Simulation summary

delafossite YCuO2 (space group R-3m), Hf_Y, 1-in-7 replacement / HSE06 (remark: doubtful: it includes the strain energy of another functional's geometry) / substitution energy 2.13 eV
NaSr2RuO6 (space group P21/c), neutral Ru vacancy, 40-atom cell / r2SCAN (remark: doubtful) / largest spin moment on one atom 0.819 μB
NbWMo14 (space group P4/mmm), neutral H_i, 32-atom supercell / WC / density of states within about 0.4 eV of the Fermi level 0.620 states/eV per atom
BaPbCu2Te4 (space group Imma) / PBEsol / volume 28.7 Å³/atom
RbAuSeS2 (space group C2/c), (100) face, slab thickness = 9.1 Å / r2SCAN (remark: doubtful: the cells may differ in a second way, such as a distortion that only some of them made, so their differences needn't come from the stated change) / electron affinity 3.20 eV
Li3TbBi2 (space group P-3m1), (10-10) face, slab thickness = 8.0 Å / PBEsol / work function 3.69 eV
Sr2ZnP2 (space group Ibam) / HSE06 / volume 25.1 Å³/atom
Pb4CdS5 (space group I4/m), (001) face, slab thickness = 8.8 Å / r2SCAN / electron affinity 3.25 eV
YSc2Al (space group P4/mmm) / r2SCAN+rVV10 / density of states within about 0.4 eV of the Fermi level 1.176 states/eV per atom
Sc8Se3S4 (space group C2/m), N_S (site 3 of 3), 1-in-8 replacement / PBEsol / density of states within about 0.4 eV of the Fermi level 0.482 states/eV per atom
Ca4In2O (space group I41/amd), (001) face, slab thickness = 6.8 Å / r2SCAN / work function 3.11 eV
Sc3Ag2Ga4 (space group C2/m) / PBEsol / formation energy -0.54 eV/atom
LiInPb2O6 (space group R3) / HSE06 / computed widest gap near the Fermi level 1.635 eV / computed gap between filled and empty levels 1.635 eV
YRh2GaSi (space group P4/nmm), neutral Ga interstitial, 30-atom cell / HISS / density of states within about 0.4 eV of the Fermi level 0.272 states/eV per atom
Fe5CoGe6 (space group P2/m), neutral V_Fe (site 2 of 4), 24-atom cell, μi = μi(pure element) / r2SCAN (remark: doubtful: the cell may not be fully relaxed) / formation energy 0.21 eV
Ba3Sr5Ca2Zn2 (space group Imm2) / PBEsol / density of states within about 0.4 eV of the Fermi level 1.198 states/eV per atom / shear modulus (Hill average) 9.65 GPa / Young's modulus (Hill average) 23.88 GPa / highest zone-centre vibration of the computed cell 132.2 cm⁻¹ / energy of mixing from Ba4CaZn and Sr4CaZn in the P4/mmm structure -4.785 meV/atom / Poisson's ratio (Hill average) 0.237
Mg4La2PdAu (space group Amm2), Ni_Au, 1-in-4 replacement / r2SCAN+rVV10 / substitution energy 1.27 eV
Pd7Cu (space group Fm-3m), neutral Pd vacancy (next to 2 Cu and 10 Pd), 32-atom cell / TM (remark: doubtful) / density of states within about 0.4 eV of the Fermi level 1.397 states/eV per atom
SrCaNI (space group R-3m), (11-20) face, slab thickness = 5.8 Å / HSE06 / ionization potential 3.44 eV
Zr6NO2 (space group Pnnm), neutral N interstitial, 36-atom cell, from the pure elements / SOGGA (remark: doubtful: it includes the strain energy of another functional's geometry) / formation energy -3.32 eV
La2SnO5 (space group Pbam), (100) face, slab thickness = 9.8 Å / PBEsol+D3 / electron affinity 3.82 eV
Zr4TiZn (space group P4/mmm), (101) surface, 6.0 Å film / GAM / density of states within about 0.2 eV of the Fermi level 1.403 states/eV per atom
CaMnFeSi2 (space group I-4m2), (100) face, slab thickness = 7.7 Å / optB86b-vdW (remark: doubtful: it includes the strain energy of another functional's geometry) / surface energy 1.93 J/m2
Si13C (space group Imm2) / LDA (remark: doubtful: it includes the strain energy of another functional's geometry) / formation energy 0.09 eV/atom
In5NP4 (space group R3m) / HISS / computed smallest direct gap 0.205 eV
WPt5Cu4 (space group P4/mmm) / EAM (force field) (remark: without LO-TO splitting) / highest zone-center phonon 234 cm-1
FePd9Sn2 (space group P4/mmm) / PBEsol / density of states within about 0.4 eV of the Fermi level 0.651 states/eV per atom / spin polarisation near the Fermi level -14.95 % / largest spin moment on one atom 3.393 μB
Fr2PtTe2 (space group Immm), neutral V_Pt, 35-atom supercell / PBEsol (remark: doubtful: the moment doesn't fit the electron count, so bands are partly filled on this k-mesh) / net spin moment of the cell 1.002 μB / largest spin moment on one atom 0.114 μB
Mg5Ni3O8 (space group R-3m), neutral V_O (next to 4 Mg and 2 Ni), 32-atom supercell / PBEsol+DMFT / largest lasting moment of a d shell in the paramagnet 1.894 μB / largest instantaneous moment of a d shell 1.921 μB
SrPt2GaAl (space group I-4m2) / r2SCAN / formation energy -0.98 eV/atom
ZnCd3Hg2O6 (space group Cm) / HSE06 / formation energy -0.83 eV/atom
SrAgZn (space group P-62m) / PET-OMat-S (machine-learned potential) / volume 25.5 Å³/atom